Computed values

| Formula | Space group | Case | Method | Average nearest-neighbor outward relaxation at the defect site [angstrom] | Maximum atomic displacement in the host lattice [angstrom] |
|---|---|---|---|---|---|
| CdZnSe2 | C2 | V_Zn⁰ (site 1 of 3), 36-atom supercell | r²SCAN | -0.060 | 0.110 |
| RbTlZn2Sb2 | P-3m1 | Tl_Rb⁰, 24-atom supercell | r²SCAN | -0.032 | 0.048 |